Computed values

| Crystal | System | Method | Remark | Result |
|---|---|---|---|---|
| clean AlN(10-10) | etch step *AlCl2 + HCl(g) → *AlCl2-Cl + H (on 1 N) (HCl splitting its H-Cl bond; once the site has reacted with 2 HCl), computational cell spanning 0.93 nm² in the surface plane | r2SCAN+rVV10 | the reference surface relaxed to a lower form; the saddle covers only a later part of the step; the site starts with other ligands than the equation's | change in surface-normal dipole per cell at the TS vs. the pre-reaction surface (outward positive) 0.02 e Å |
| hydrogen-terminated Si(111) surface | reaction Si3H8(g) + H* → Si2H5* + SiH4(g) (exchange with a surface group; the molecule's Si atom gives one of its own H atoms to the leaving group, and takes the surface's) at a surface Si atom, calculated in a cell of 1.15 square nanometers | r2SCAN+rVV10 | - | Δμ_⊥ per cell after the step vs. the surface before it (positive outward, any gas product removed) 0.00 e Å |
| 4H-SiC(0001) with a monolayer of OH (one on each top-layer Si) | etch step (*C)3Si(OH) + HF(g) + H2O(g) → (*C)2SiF(OH) + *CH + H2O(g) (HF breaking the Si-C back bond, with H2O as the proton's relay), computational cell spanning 0.98 nm² in the surface plane | r2SCAN+rVV10 | on the hexagonally stacked one of this polytype's two terraces | change in supercell dipole along the outward surface normal, from the pre-reaction surface to the post-reaction surface free of gaseous products -0.11 e Å |
| dimerized Si0.5Ge0.5(100)-(2×1) with all dimer atoms singly capped by chlorine | etch step (*GeCl)(*Si)2SiCl + HCl(g) → (*Si)2SiCl2 + *GeHCl (HCl breaking the Si-Ge dimer bond), Si site with initial bond lengths Si–Cl 2.05 Å, Si–Si 2.34 and 2.36 Å, Si–Ge 2.47 Å, cleavage of the 2.47 Å bond, 1.22 nm² surface cell | r2SCAN+rVV10 | one random arrangement of the alloy | change in surface-normal dipole per cell at the TS vs. the pre-reaction surface (outward positive) 0.15 e Å; TS Hirshfeld charge (reacting Ge atom) 0.05 e; TS Hirshfeld charge (reacting Si atom) 0.15 e; TS Hirshfeld charge (reacting Cl atom) 0.09 e; TS Hirshfeld charge (reacting H atom) 0.03 e; out-of-plane dipole change per cell with the reaction products still adsorbed (relative to the surface before reaction, positive outwards) 0.00 e Å |
| (0001)-oriented β-Si3N4 covered by OH and NH species at respective areal densities of 6.0 and 6.0 per nm² | etch step (*N)2(*NH)Si(OH) + HF(g) → (*N)(*NH)SiF(OH) + *NH (HF breaking the Si-N back bond (to *N)), computational cell spanning 1.50 nm² in the surface plane | r2SCAN+rVV10 | the surface is metastable, as it has a lower form | out-of-plane dipole change per cell with the reaction products still adsorbed (relative to the surface before reaction, positive outwards) 0.18 e Å |
| amorphous SiO2 slab terminated with OH at an areal density of 4.1 nm⁻² | etch step (*O)Si(OH)3 + H2O(g) → *OH + Si(OH)4(g) (H2O breaking the last Si-O back bond, with a neighbouring group of the surface as the proton's relay; once the site has reacted with 2 H2O), four-coordinate Si site, Si-O = 1.62/1.63/1.63/1.63 Å in the initial state, 1.63 Å bond dissociates, 1.45 nm² periodic cell | r2SCAN+rVV10 | one patch of a glass that a learned potential made; one site of one small amorphous model; the surface is metastable, as it has a lower form | change in supercell dipole along the outward surface normal, from the pre-reaction surface to the post-reaction surface free of gaseous products -0.08 e Å |
| GaN(10-10), with one OH on each top Ga and one H on each top N | etch step *Ga + *OH + HF(g) + HF(g) → *Ga-F + HF(g) + H2O(g) (HF turning OH into H2O, with a second HF as the proton's relay), 0.99 nm² cell | r2SCAN+rVV10 | the saddle covers only a later part of the step | change in surface-normal dipole per cell at the TS vs. the pre-reaction surface (outward positive) -0.20 e Å |
| H-covered AlN(0001) | neutral Ga atom on Al's site, H on three top atoms in four, 1.00 nm² cell | r2SCAN+rVV10 | - | change in the cell's outward dipole (with Ga in the top atomic layer (a covered site), from the slab with Ga in the fifth atomic layer) 0.08 e Å; change in the cell's outward dipole (with Ga in the top atomic layer (a threefold site), from the slab with Ga in the fifth atomic layer) 0.01 e Å; change in the cell's outward dipole (with Ga in the third atomic layer, from the slab with Ga in the fifth atomic layer) 0.03 e Å |
| monolayer MoS2, with one top S in 16 missing | etch step SF6(g) → F (on 3 Mo) + SF5 (near the surface, with no covalent bond to it), where the SF5 is held as an anion (SF6 breaking its S-F bond), computational cell spanning 1.40 nm² in the surface plane | r2SCAN+rVV10 | - | change in surface-normal dipole per cell at the TS vs. the pre-reaction surface (outward positive) -0.15 e Å; out-of-plane dipole change per cell with the reaction products still adsorbed (relative to the surface before reaction, positive outwards) -1.25 e Å |
| H-terminated Ge(100)-(2×1) (one H per dimer atom) | etch step (*Ge)2GeF2 + HF(g) + H2O(g) → (*Ge)GeF3 + *GeH + H2O(g) (HF breaking the Ge-Ge back bond, with H2O as the proton's relay; once the site has reacted with 1 HF), computational cell spanning 1.28 nm² in the surface plane | r2SCAN+rVV10 | - | change in surface-normal dipole per cell at the TS vs. the pre-reaction surface (outward positive) 0.35 e Å; TS Hirshfeld charge (reacting F atom) -0.23 e; TS Hirshfeld charge (reacting O atom) -0.10 e; change in supercell dipole along the outward surface normal, from the pre-reaction surface to the post-reaction surface free of gaseous products -0.13 e Å |
| clean Si(001)-2×1, strained by −3.0% in its plane | reaction Sb (adatom) + Si (top layer) → Sb (top layer) + Si (adatom) (incorporation of an adatom), 2.22 nm² cell | r2SCAN+rVV10 | - | change in the cell's outward dipole (with Sb in the top layer, and the Si atom that it displaced as an adatom nearby, from the slab with Sb as an adatom) -0.03 e Å |
| fluorinated α-Al2O3(1-102), with 8.2 terminal F and 8.2 bridging F per nm² | etch step *AlF3 + HCl(g) → *AlF3-Cl + H (on 1 O) (HCl splitting its H-Cl bond), 1.22 nm² cell | r2SCAN+rVV10 | the saddle covers only a later part of the step; the surface is metastable, as it has a lower form | change in surface-normal dipole per cell at the TS vs. the pre-reaction surface (outward positive) 0.71 e Å |